Calculated properties

crystal, symmetry, system, functional, remark, result
InF3, R-3c, -3% biaxial strain in the (0001) plane, r²SCAN, doubtful, harmonic average of the effective mass of holes over crystal directions 3.255 m₀
As2S2Te, R3m, -, optPBE-vdW, -, harmonic average of the effective mass of holes over crystal directions 0.494 m₀
Zn2BePbSe4, P3m1, -, r²SCAN, -, harmonic average of the effective mass of holes over crystal directions 0.446 m₀
Al2Ga3P4As, R3m, -, PBEsol, -, harmonic average of the effective mass of holes over crystal directions 0.272 m₀
CdUCa2O6, Fm-3m, -, mBJ, doubtful, harmonic average of the effective mass of holes over crystal directions 1.238 m₀
BeIn2SiN4, I-42m, -, PBEsol, -, harmonic average of the effective mass of holes over crystal directions 0.387 m₀; polycrystalline shear modulus in the Voigt-Reuss-Hill approximation 84.80 GPa; aggregate Young's modulus Y (VRH) 217.9 GPa; c11 237.6 GPa; c12 123.0 GPa
BiLaCa2O6, C2/m, -, r²SCAN, -, harmonic average of the effective mass of holes over crystal directions 1.570 m₀; polycrystalline shear modulus in the Voigt-Reuss-Hill approximation 48.38 GPa; aggregate Young's modulus Y (VRH) 128.2 GPa; ν (Hill average) 0.325; longitudinal wave speed c_L in a polycrystal 5.719 km s⁻¹
CsAcTe2, P63/mmc, -, r²SCAN, -, harmonic average of the effective mass of holes over crystal directions 0.736 m₀; polycrystalline shear modulus in the Voigt-Reuss-Hill approximation 13.29 GPa; aggregate Young's modulus Y (VRH) 33.68 GPa; c11 41.82 GPa; c12 16.64 GPa
PtN2, Pa-3, -, LDA, -, harmonic average of the effective mass of holes over crystal directions 0.276 m₀
TlH2N, P21/m, +0.5% biaxial strain in the (001) plane, vdW-DF2, -, harmonic average of the effective mass of holes over crystal directions 0.820 m₀
TlRhVLi, F-43m, on the lattice of LiTaRhTl, sX-LDA, doubtful, harmonic average of the effective mass of holes over crystal directions 0.560 m₀
CuSiO3, Pmma, -0.8% biaxial strain in the (001) plane, rev-vdW-DF2, not the ground state; doubtful: the gap is so narrow that the bands may be inverted, harmonic average of the effective mass of holes over crystal directions 2.276 m₀